Simulation summary

Calculations on SrLa2CuO5 (space group C2/m) with r2SCAN meta-GGA yield a ρ of 6.22 g/cc, an energy relative to the most stable decomposition products of 29 meV per atom and an energy of cohesion of 5.97 eV atom⁻¹.
With r2SCAN meta-GGA, we obtain for NbCoAs (space group Pnma) a ρ of 9.01 g/cc, an energy relative to the most stable decomposition products of 32 meV per atom, an energy of cohesion of 5.17 eV atom⁻¹ and a D(EF) of 0.40 per eV per atom.
Calculations on In5C10F8 (space group P-1) (nonmagnetic calculation) with r2SCAN+rVV10 yield a ρ of 4.41 g/cc, an energy of cohesion of 5.53 eV atom⁻¹ and a D(EF) of 0.001 per eV per atom.
With r2SCAN meta-GGA, we obtain for alpha-Ge3N4 a ρ of 5.24 g/cc and an energy of cohesion of 4.56 eV atom⁻¹. Experimentally, Ge3N4 (P31c) has a density of 5.25 g/cm³ (α).
Calculations on MnPdBe (space group P4/mmm) with r2SCAN meta-GGA yield a ρ of 7.62 g/cc, an energy relative to the most stable decomposition products of 73 meV per atom, an energy of cohesion of 4.09 eV atom⁻¹ and a D(EF) of 0.36 per eV per atom.
Calculations on Y2CoTi2N5 (space group P-1) with r2SCAN meta-GGA yield a ρ of 5.92 g/cc, an energy relative to the most stable decomposition products of 54 meV per atom, an energy of cohesion of 6.17 eV atom⁻¹ and a D(EF) of 0.11 per eV per atom.
With r2SCAN meta-GGA, we obtain for Au2Hf2O5 (space group C2/m) a ρ of 10.90 g/cc, an energy relative to the most stable decomposition products of 75 meV per atom, an energy of cohesion of 6.24 eV atom⁻¹ and a D(EF) of 0.07 per eV per atom.
With r2SCAN+rVV10, we obtain for Sn2OS3 (space group P63mc) a ρ of 4.83 g/cc, an energy relative to the most stable decomposition products of 178 meV per atom and an energy of cohesion of 3.87 eV atom⁻¹.
Calculations on Ge2WO5 (space group P-1) with r2SCAN meta-GGA yield a ρ of 7.21 g/cc and an energy of cohesion of 5.51 eV atom⁻¹.
Calculations on Ni2Pd4Te (space group P4/mmm) with DFT (PBEsol) yield a ρ of 10.36 g/cc, an energy relative to the most stable decomposition products of 126 meV per atom and a D(EF) of 1.54 per eV per atom.
Calculations on KAsTeO6 (space group P312) with r2SCAN+rVV10 yield a ρ of 4.34 g/cc, an energy relative to the most stable decomposition products of -60 meV per atom and an energy of cohesion of 4.08 eV atom⁻¹.
With DFT (PBEsol), we obtain for K12Ti13Te26 (space group R-3) a ρ of 4.96 g/cc, an energy relative to the most stable decomposition products of 41 meV per atom and a D(EF) of 0.43 per eV per atom.
With r2SCAN+U, we obtain for Cu2TiO5 (space group Cmcm) a ρ of 4.87 g/cc and an energy relative to the most stable decomposition products of 178 meV per atom.
With r2SCAN meta-GGA, we obtain for CuMoO4 (space group C2/m) a ρ of 5.00 g/cc, an energy relative to the most stable decomposition products of 77 meV per atom and an energy of cohesion of 5.05 eV atom⁻¹.
With r2SCAN meta-GGA, we obtain for YZrIrO6 (space group I4mm) a ρ of 7.87 g/cc, an energy relative to the most stable decomposition products of 173 meV per atom and an energy of cohesion of 6.27 eV atom⁻¹.
Calculations on Cr2MnGe (space group P-42m) with r2SCAN meta-GGA yield a ρ of 6.46 g/cc, an energy relative to the most stable decomposition products of 122 meV per atom, an energy of cohesion of 3.48 eV atom⁻¹ and a D(EF) of 0.30 per eV per atom.
Calculations on V2MoS6 (space group P63/mmc) with r2SCAN+rVV10 yield a ρ of 4.04 g/cc, an energy relative to the most stable decomposition products of 9 meV per atom, an energy of cohesion of 4.84 eV atom⁻¹ and a D(EF) of 0.10 per eV per atom.
Calculations on In2F3 (space group C2/m) with r2SCAN+rVV10 yield a ρ of 5.44 g/cc, an energy relative to the most stable decomposition products of 9 meV per atom and an energy of cohesion of 3.85 eV atom⁻¹.
With r2SCAN meta-GGA, we obtain for Sr8CaAu6O12 (space group P-42_1c) a ρ of 6.94 g/cc and an energy of cohesion of 4.69 eV atom⁻¹.
Calculations on CaBe4SiP2 (space group R-3m) with r2SCAN meta-GGA yield a ρ of 2.36 g/cc, an energy relative to the most stable decomposition products of 97 meV per atom and an energy of cohesion of 4.03 eV atom⁻¹.
Calculations on LiMnSBr (space group Pmn21) with r2SCAN+U+rVV10 yield a ρ of 3.10 g/cc and an energy relative to the most stable decomposition products of 65 meV per atom.
Calculations on Cu2Ru2O5 (space group C2) with r2SCAN meta-GGA yield a ρ of 7.13 g/cc, an energy relative to the most stable decomposition products of 68 meV per atom, an energy of cohesion of 4.74 eV atom⁻¹ and a D(EF) of 0.24 per eV per atom.
With r2SCAN meta-GGA, we obtain for Ba(O2)3 (space group C2/c) a ρ of 3.40 g/cc, an energy relative to the most stable decomposition products of 76 meV per atom and an energy of cohesion of 3.56 eV atom⁻¹.
Calculations on LaScHfO5 (space group C2/m) with r2SCAN meta-GGA yield a ρ of 6.76 g/cc and an energy of cohesion of 7.36 eV atom⁻¹.
Calculations on Ba2Sb2Te5 (space group P2_1/c) with r2SCAN meta-GGA yield a ρ of 5.57 g/cc, an energy relative to the most stable decomposition products of 19 meV per atom and an energy of cohesion of 3.27 eV atom⁻¹.
With r2SCAN meta-GGA, we obtain for Mn2Ga2AlSi (space group Pmm2) a ρ of 6.17 g/cc, an energy relative to the most stable decomposition products of 141 meV per atom, an energy of cohesion of 3.51 eV atom⁻¹ and a D(EF) of 0.38 per eV per atom.
Calculations on ThB2 (space group P6/mmm) with r2SCAN meta-GGA yield a ρ of 10.30 g/cc, an energy relative to the most stable decomposition products of 58 meV per atom, an energy of cohesion of 6.57 eV atom⁻¹ and a D(EF) of 0.24 per eV per atom.
With r2SCAN meta-GGA, we obtain for Nb4B (space group Pmc2_1) a ρ of 8.25 g/cc, an energy relative to the most stable decomposition products of 36 meV per atom, an energy of cohesion of 6.70 eV atom⁻¹ and a D(EF) of 0.82 per eV per atom.
With r2SCAN meta-GGA, we obtain for MnGe (space group P6_3/mmc) a ρ of 6.51 g/cc, an energy of cohesion of 3.68 eV atom⁻¹ and a D(EF) of 0.267 per eV per atom.
Calculations on Ta2FeAl3 (space group P6_3/mmc) with r2SCAN meta-GGA yield a ρ of 9.32 g/cc, an energy relative to the most stable decomposition products of -40 meV per atom, an energy of cohesion of 5.58 eV atom⁻¹ and a D(EF) of 0.36 per eV per atom.
Calculations on AlGe3N5 (space group C2/m) with r2SCAN meta-GGA yield a ρ of 4.55 g/cc, an energy relative to the most stable decomposition products of 64 meV per atom and an energy of cohesion of 4.78 eV atom⁻¹.
With r2SCAN meta-GGA, we obtain for Sc6Fe16Si7 (space group I4/mmm) a ρ of 5.71 g/cc, an energy relative to the most stable decomposition products of 54 meV per atom, an energy of cohesion of 4.89 eV atom⁻¹ and a D(EF) of 0.74 per eV per atom.